When the reaction Cu(P(CH3)3)* → Cu* + P(CH3)3* on Al/Cu-terminated η2-CuAl(001) (axes b < c < a) is calculated with r²SCAN+rVV10//rev-vdW-DF2 (remark: this method puts whole depositions too far uphill), the reaction energy E_rxn, non-interacting separate adsorbates is 0.50 eV.
When an ordered monolayer of the phosphonic acid C18H39O3P (R-PO(OH)2 → RPO3H* + H*, R = octadecyl, H* on a surface anion) on bare hexagonal La2O3(0001) (2.99 × 10¹⁴ molecules/cm², 2 per cell) is calculated with optB88-vdW on rev-vdW-DF2 geometries (remark: not checked against measurements; protons moved, so the layer isn't quite the equation's product; includes a rearrangement of the surface), the grafting energy per molecule from the vapour onto the ungrafted surface (favourable when negative) is -5.70 eV.
When the reaction Se-Se + HF → Se-F + H-Se of one molecule with one Se-Se bond in vitreous As2Se3 (typical single bond, r = 2.37 Å, attacked Se (1 Se, 1 As), leaving Se (1 Se, 1 As, 90° to the bond)) is calculated with rev-vdW-DF2 on r²SCAN+rVV10 geometries (remark: not checked against measurements; a learned potential made the glass), the energy of the pre-reaction complex relative to the gas-phase molecule and the bare glass is -0.31 eV.
We ran ωB97M-V//ωB97X-D3(BJ) on the gas-phase dissociative ionization e⁻ + GaMe2(iPr-amd) → GaMe2⁺ + iPr-amd + 2 e⁻ (iPr-amd: N,N'-diisopropylacetamidinato) (remark: not checked against measurements) and found that its thermodynamic threshold (T = 0 K) is 10.16 eV.
We ran r²SCAN+rVV10 on an S atom (bonded to 3 Ta of the surface) of reacted EtSH (split into C2H5 (on Ta), S (on Ta) and H (on Ta)) on bare θ-TaN(0001), ending in Ta (adsorbed at an areal density of 1.12/nm²) (remark: the surface is metastable, as it has a lower form; other products may be lower) and found that its shortest S(adsorbate)–Ta(surface) bond length is 2.37 Å, its max. S-Ta bond length (adsorbate-substrate) is 2.61 Å and its height along the surface normal, measured from the adsorbate-free slab's topmost heavy atom is 1.8 Å.
We ran HSE06 on r²SCAN geometries on an O atom (bonded to 3 In and 1 Ga; 3.67 Å from the defect) at an O vacancy holding one H (charge +1; as H on metal; the missing O was bonded to 4 In; nearest metals In at 2.2 Å, In at 2.2 Å, In at 2.4 Å, In at 2.6 Å and In at 3.6 Å) in amorphous In-Ga oxide (In:Ga = 2:1) (remark: such values missed their lab check; a learned potential made the glass) and found that its ¹⁷O QCC (C_Q) is -1.37 MHz.
We ran r2SCAN on a Ga atom (bonded to 4 O; 3.63 Å from the defect) at an O vacancy holding two H (charge 0; as two H on metals; the missing O was bonded to 2 Ga and 1 Zn; nearest metals Ga at 1.7 Å, Ga at 2.9 Å, Ga at 3.1 Å, Zn at 3.6 Å and Ga at 3.7 Å) in amorphous Ga-Zn-O with Ga:Zn = 1:1 (remark: such values missed their lab check; a learned potential made the glass; includes a lasting rearrangement of the glass) and found that its ⁷¹Ga quadrupolar coupling constant C_Q is 8.6 MHz and its asymmetry parameter η of the electric field gradient tensor is 0.33.
We ran TASK on r²SCAN+rVV10 geometries on a ferroelectric o-phase (Pca21) ZrO2 (001) layer between two grounded Ti-terminated TiN (111) contacts (8 cation planes thick, rock-salt TiN strained to fit the film, abrupt single-domain model, polarization counted from cubic fluorite, with 1/2 O added for each outermost cation at its top interface, polarized toward the top interface) (remark: not checked against measurements; a band edge is near the Fermi level in r2SCAN+rVV10, so carriers may spill into the film in the reference capacitor; electrons in the film probably pin an interface's barrier in the reference capacitor) and found that its change in electron barrier height at the top interface relative to the stoichiometric interface is 0.23 eV.
We ran LAK on r²SCAN geometries on a Zn atom (bonded to 4 O; 3.61 Å from the defect) at interstitial H (charge -1; as H on metal; nearest metals Zn at 1.7 Å, In at 1.9 Å, Zn at 2.2 Å, Zn at 3.3 Å and In at 3.5 Å) in amorphous InGaZnO_x (In/Ga/Zn molar ratio 5/1/6) (remark: such values missed their lab check; a learned potential made the glass; usually not the lowest form at this charge) and found that its ⁶⁷Zn quadrupolar coupling constant C_Q is 21.3 MHz.
When the reaction H2O → OH* + H* (dissociative adsorption) on bare Si(100), with buckled dimers (p(2×2)) (1.18 nm² cell) is calculated with HSE06-D3(BJ)//r²SCAN+rVV10 (remark: not checked against measurements), the energy change on reactant adsorption (adsorbed minus separated) is -0.89 eV and the reaction energy from the separated reactants to the product, at the best site found is -2.54 eV.
We ran HSE06 on interstitial W in wurtzite GaN (charge +2, spin 1, about Cs symmetry, nucleus: Ga with 4 N at 1.92 to 1.97 Å, 3.29 Å from the atom with the most spin, mean of 2 alike) (remark: the sign means little, as η is near 1) and found that its ⁶⁹Ga nuclear quadrupole coupling eQV_zz/h is 12.8 MHz and its ηQ is 0.95.
We ran transition-state theory on r²SCAN+rVV10 on the reaction SiH3* → SiH2* + H* (decomposition of an adsorbed fragment; the group's H moves to a surface Ga atom that is two bonds from its site, and its Si atom bonds to a surface P atom that is three or more bonds from its site) at two bonded surface atoms (Ga-SiH3 and P-H) on (110) surface of GaP, otherwise clean (1.25 nm² supercell) (remark: this method missed its lab check on barriers) and found that its log₁₀[k(400 °C)/s⁻¹] for the barrier-crossing step is 5.3, its log₁₀[k(550 °C)/s⁻¹] for the barrier-crossing step is 6.4 and its log₁₀[k(700 °C)/s⁻¹] for the barrier-crossing step is 7.2.
When a Ta atom (bonded to 6 N at 1.78 to 2.54 Å; bonded to the added N; in the electrode's outer plane) at interstitial N (2.0 Å into the amorphous SiO2 from the electrode's outer plane) in a stack of TaN(001)/a-SiO2/TaN(001) stack with 4.0 extra O atoms per nm² is calculated with PBEsol ΔSCF on r²SCAN geometries (remark: atoms' shifts narrowly missed their lab check; one small model of the interface; atoms move off their sites), the EB(Ta 4f, with defect) − EB(Ta 4f, same atom without defect) is 0.25 eV, the ΔEB^initial(Ta 4f) vs. the same atom without the defect is -0.13 eV and the final-state term of ΔEB(Ta 4f) relative to the same atom in the defect-free model is 0.38 eV.
When the Al-Ga pair (Al_{Ge}–Ga_{Ge}) in argutite (GeO2) (charge 0, spin 1, about Cs symmetry, nucleus: O with 2 Ge at 1.86 to 1.88 Å and 1 Al at 1.87 Å, 2.62 Å from the atom with the most spin, mean of 2 alike) is calculated with PBEsol on HSE06 geometries (remark: not a gapped ground state in this method), the isotropic part of the ¹⁷O hyperfine tensor is -1.67 MHz, the ¹⁷O dipolar hyperfine coupling T (A∥ = a_iso + 2T) is -4.64 MHz, the ¹⁷O CQ is 5.49 MHz and the ∫(ρ↑ − ρ↓) dV over the atom's Voronoi cell is 0.057 electrons.
We ran r²SCAN+rVV10 on a gain peak (mostly the antisymmetric deformation of CH3 bonded to C) in the infrared difference spectrum (after less before, reacting groups only, field normal to the surface, 20 cm-1 line width) of the step ZnEt* → Zn* + Et* (earlier: ZnEt2 dissociates at its bond to Et) on bare Ru(0001) surface (cell area 1.0 nm²) (remark: not checked against measurements; the product may have lower forms) and found that its per-cell gain in infrared absorption intensity, given as that of one equally tall line is 2.1 km/mol.
We ran rev-vdW-DF2 with HSE06 band edges on Zr incorporated on the Ti sublattice in rhombohedral TiBaO3 [#160] (using elemental reference phases for the atomic chemical potentials) (remark: not checked against measurements) and found that its midgap formation energy is -0.73 eV and its q minimizing the formation energy E_f(q) at EF = Eg/2 above the VBM is 0.00 e.
When a random atom in amorphous In-Ga-Zn oxide (In:Ga:Zn = 2:1:3) (defect-free) is calculated with r²SCAN ΔSCF (remark: not checked against measurements; a learned potential made the glass), the average Ga 2p chemical shift from the mean gallium binding energy in the defect-free film (14 sites) is 0.02 eV, the ΔBE(Ga 2p) relative to the Ga mean in the defect-free film (min of 14 sites) is -0.30 eV, the Ga 2p core-level binding energy shift relative to the Ga average in the defect-free film (maximum over 14 sites) is 0.33 eV, the dispersion (1 s.d.) of gallium 2p core-level shifts among 14 sites is 0.20 eV, the average Ga 2p chemical shift for gallium bonded to 4 O (9 sites, relative to the mean gallium binding energy in the defect-free film) is 0.09 eV and the average Ga 2p chemical shift for gallium bonded to 5 O (5 sites, relative to the mean gallium binding energy in the defect-free film) is -0.09 eV.
When gaseous La2(C4H14NSi2)6 in the saturated vapor over solid La2(C4H14NSi2)6 (C4H14NSi2 has SMILES C[SiH](C)[N-][SiH](C)C) (P-1 molecular crystal with 2 formula units in the primitive unit cell) is calculated with PBE0-D4//rev-vdW-DF2 (remark: the same calculation in rev-vdW-DF2 missed its lab check on differences between like compounds; melting and decomposition are ignored; this method overstates metal-organics' vapor pressures, on average over tenfold), the equilibrium mole fraction at the temperature corresponding to a vapor pressure of 1 mmHg is 0.0012.
We ran ωB97M-V/SMD//B3LYP-D4 on the hydrolysis of the Ge-H bond of Ge(SiH3)3-H (a cluster model of SiGe) by water assisted by H3PO4 in aqueous solution (3 extra explicit H2O, [etchant] = 1 M, direct route, no adduct) (remark: this method missed its lab check; ωB97M-V's barriers for Ge and SiGe are far above those from measured etch rates) and found that its Gibbs free energy barrier at 25 °C (largest rise from the reactants or any preceding minimum) is 150.2 kJ mol⁻¹, its log10 of the Eyring rate constant per bond (s⁻¹) at 25 °C and 1 M etchant is -13.5 and its dilute-limit log k at 25 °C (k = second-order Eyring rate constant per bond in M⁻¹ s⁻¹) is -13.5.
When the S-Sr pair (S_{O}–Sr_{Hf}) in monoclinic HfO2 (charge 0, on the O site with 3 Hf at 2.04 to 2.14 Å, atom: Sr with 6 O at 2.26 to 2.48 Å and 1 S at 2.72 Å, part of the defect) is calculated with r²SCAN ΔSCF (remark: such values missed their lab check, which had only other elements), the Sr 3d core-level binding energy shift relative to substitutional Sr on the Hf site in charge state -2 is 1.06 eV, the initial-state contribution to the Sr 3d core-level shift relative to substitutional Sr on the Hf site in charge state -2 is 1.15 eV and the core-hole screening contribution to the Sr 3d binding-energy shift with respect to substitutional Sr_Hf with charge -2 is -0.09 eV.
We ran r²SCAN ΔSCF on HSE06 geometries on a Zr atom (bonded to 6 O at 2.03 to 2.22 Å; 3.3 Å from the defect's centre; 3.7 Å into the amorphous ZrO2 from the interface) at an O vacancy (charge -2; 4.2 Å into the amorphous ZrO2 from the interface) in a stack of all-amorphous ZrO2-on-Al2O3 stack (remark: atoms' shifts narrowly missed their lab check; one small model of the interface) and found that its ΔEB(Zr 3d) referenced to the average line position inside the a-ZrO2 layer without the defect is -1.79 eV.
When an ordered monolayer of the carboxylic acid C8H8O2 (R-COOH → RCOO* + H*, R = benzyl, H* on a surface anion) on clean TiO2 anatase (101) (5.17 × 10¹⁴ molecules/cm², 2 per cell) is calculated with BEEF-vdW on rev-vdW-DF2 geometries (remark: not checked against measurements), the grafting energy per molecule from the vapour onto the ungrafted surface (favourable when negative) is -0.80 eV.
When the Li-Zn pair (Li_{Ga}–Zn_{Ga}) in monoclinic Ga2O3 (charge 0, spin 1/2, on the Ga site with 4 O at a mean 1.84 Å and the Ga site with 4 O at a mean 1.84 Å, about C1 symmetry, nucleus: O with 2 Ga at 1.87 to 1.98 Å and 1 Li at 1.93 Å, with the most spin) is calculated with HSE06, the Np↑ − Np↓ in the atom's PAW sphere is 0.544 electrons.
When WSSe (Se-W-S upward) sliding atop WSSe (S-W-Se upward) from AbA BcB to AbA CaC stacking (out-of-plane pressure of 1 GPa, stacking labeled bottom to top, anions in uppercase) is calculated with r²SCAN+rVV10 (remark: this method missed its lab check), the shear domain-wall width w from the Frenkel-Kontorova (FK) model is 3.96 nm.
We ran PBEsol on r²SCAN geometries on Ge diffusion by exchange with a vacancy in NbN [#187] (replacing niobium, with a niobium-site vacancy as its partner) (remark: the same calculation in r2SCAN missed its lab check) and found that its activation energy of diffusion at a fixed vacancy concentration is 2.30 eV.
We ran r2SCAN on a Zn atom (bonded to 4 O; 3.68 Å from the defect) at an O vacancy (charge +2; the missing O was bonded to 2 In and 2 Zn; nearest metals Zn at 1.9 Å, In at 1.9 Å, Zn at 2.0 Å, In at 2.5 Å and Zn at 3.0 Å) in amorphous In-Zn-O with In:Zn = 1:2 (remark: not checked against measurements; a learned potential made the glass; without the cell's charged background, about 0.2 eV higher per unit of positive charge; with the core hole its sign may differ) and found that its initial-state Zn 1s core-level binding energy shift relative to the Zn average in the defect-free film is 0.11 eV and its ΔEB(Zn 1s, initial state) with respect to the same site in the defect-free cell is -0.22 eV.
We ran ωB97M-V//ωB97X-D3(BJ) on the gas-phase reaction Zr(NH2)2F2 + NH3 → Zr(NH2)3F + HF (remark: this method missed its lab check on transition metals' reaction enthalpies) and found that its enthalpy change of the reaction at 298 K is 115.8 kJ mol⁻¹, its Gibbs free energy of reaction at 100 °C and 1 bar is 119.3 kJ mol⁻¹, its Gibbs free energy of reaction at 200 °C and 1 bar is 119.7 kJ mol⁻¹, its Gibbs free energy of reaction at 300 °C and 1 bar is 119.9 kJ mol⁻¹ and its Gibbs free energy of reaction at 400 °C and 1 bar is 119.8 kJ mol⁻¹.
When antipolar orthorhombic Pbca ZrO2 with 3.12% uncompensated O vacancies on the O sites (epitaxially constrained to the polar phase's -2% biaxially strained (001) plane, in its own most stable orientation, Zr32O62 cell) is calculated with HSE06 on r²SCAN+rVV10 geometries (remark: not checked against measurements), the energy of the highest filled state with respect to the polar Pca2_1 film's, with the anions as the alignment reference is 0.14 eV and the conduction band edge relative to that of the polar Pca21 film, with levels aligned at the anions is -0.26 eV.
We ran rev-vdW-DF2 on Ni(EtCp)2 adsorbed on Ni/Si-terminated NiSi(111) precovered with 7.8 Ni per nm² (surface cell area 1.54 nm²) (remark: an adsorbate's ring lies on the surface, and has nearly left its metal) and found that its smallest bond length between Ni of the adsorbate and Si of the surface is 2.44 Å, its shortest bond from adsorbate Ni to surface Ni is 2.70 Å, its smallest bond length between C of the adsorbate and Ni of the surface is 2.09 Å, its max. C-C bond length (adsorbate) is 1.53 Å and its longest nickel-carbon bond length in the adsorbate is 2.23 Å.
When an O atom (in C5H7O2; bonded to C, and to 2 Y of the surface) of reacted acetylacetone (enol) (split into C5H7O2 (on Y) and H (on O)) on fluorinated (111) surface of cubic bixbyite Y2O3 with 3.1 bridging F atoms per nm² (adsorbed at an areal density of 0.52/nm²) is calculated with r²SCAN ΔSCF on r²SCAN+rVV10 geometries (remark: not checked against measurements; other products may be lower), the O 1s binding energy shift relative to O bonded to C in gas-phase acetylacetone is -0.71 eV, the initial-state part of the O 1s shift (relative to O bonded to C in gaseous Hacac) is 0.62 eV and the final-state (screening) contribution to the O 1s core-level binding-energy shift relative to O bonded to C in gaseous Hacac is -1.33 eV.
When H interstitial near the Si3N4–Si(111) interface (site in a-Si3N4 at 0.9 Å from interface no. 1, coordinated by 1 N in the +1 state and by 1 N in the -1 state) is calculated with HSE06 (remark: one site in one model; the H stays a proton, with its electrons on the stack's own atoms), the total spin magnetization in charge state 0 is 1 μ_B, the nearest-neighbour distance of the H atom (H–N), q = 0 is 1.012 Å, the IAO atomic charge of H for the defect in charge state 0 is 0.29 e and the largest atomic Hirshfeld spin population, on Si, charge state 0 is 0.47 μ_B.
When an O atom (bonded to 1 Al at 1.93 Å, 2 Hf at 2.10 to 2.16 Å and 1 Mo at 2.33 Å; bonded to the added Al; 1.6 Å into the monoclinic HfO2(010) from the electrode's outer plane) at Al on Mo's site (in the electrode's outer plane) in a stack of Mo(110)-electrode/monoclinic HfO2(010)/Mo(110)-electrode structure is calculated with r²SCAN ΔSCF (remark: atoms' shifts narrowly missed their lab check; one small model of the interface; the shift's zero is unsure by a few tenths of an eV), the O 1s CLS vs. the average BE 3–5.5 Å from the metal in defect-free m-HfO2(010) is -0.16 eV.